DFT results

barium calcium niobium oxide BaCaNb2O6 in P4/mmm, (110) plane strained biaxially by +1.5%
functional: PBEsol
cell volume per atom: 13.3 Å³/atom

PZT 50/50 in Pmm2, (001) plane strained biaxially by +0.8%
functional: PBEsol
cell volume per atom: 13.6 Å³/atom

CSi3 in R3
functional: PET-OMat-S (machine-learned potential)
cell volume per atom: 14.9 Å³/atom

strontium ruthenium titanium oxide Sr2RuTiO6 in I4/m
functional: r2SCAN
remark: doubtful: it includes the strain energy of another functional's geometry
heat of formation: -2.77 eV atom⁻¹

AlGa3B4N4P4 in P-6m2
functional: PBE+D3(BJ)
unit-cell parameter a: 6.377 Å
unit-cell parameter c: 6.663 Å
density ρ: 3.250 g cm⁻³
average nearest-neighbour interatomic distance: 1.834 Å
minimum first-shell coordination distance d_min of Ga: 1.850 Å
longest Ga bond length in the first coordination shell: 1.854 Å

zinc metastannate in C2/m, (100) plane strained biaxially by +0.8%
functional: rigid-ion Morse (force field)
cell volume per atom: 12.2 Å³/atom

Ta3VO10 in Pm, at 5 GPa
functional: optB88-vdW+U
remark: doubtful
electron effective mass: 1.68 m_0

Ba2ZrRuO6 in P4/mmm
functional: SevenNet-0 (machine-learned potential)
remark: not the ground state
bulk elastic modulus: 149 GPa

Al in Fm-3m, +2% biaxial strain in the (001) plane, other dimensions held
functional: PBE
DOS near EF (about ±0.2 eV): 0.395 states/eV per atom
Fermi-surface average of vF: 15.17 10⁵ m/s
⟨σ∥⟩ (tension positive): 3.374 GPa

Sc2AlBi3 in P-6m2
functional: PBEsol
heat of formation: -0.33 eV atom⁻¹

GST124 in R3m
functional: HSE03
remark: doubtful: the step to a band edge, which was taken from another method's bands, may not hold here
computed band gap: 0.26 eV

Pb2SSe in R-3m
functional: r2SCAN
heat of formation: -0.68 eV atom⁻¹

NbBi intermetallic in I41md
functional: PET-MAD-S 1.6 (machine-learned potential)
G_VRH: 63.37 GPa
VRH Young's modulus: 161.9 GPa
elastic constant C11: 199.5 GPa
elastic constant C12: 115.2 GPa
elastic constant C13: 79.24 GPa
elastic constant C33: 161.4 GPa

indium gallium aluminum nitride In2GaAlN4 in P3m1
functional: GFN1-xTB (tight binding)
cell volume per atom: 14.9 Å³/atom

Ti4SSe6Te in Pm
functional: LDA
remark: doubtful: it includes the strain energy of another functional's geometry
heat of formation: -1.01 eV atom⁻¹

α-sodium disulfide in P-62m, (0001) plane strained biaxially by -2%
functional: LDA
computed band gap: 0.59 eV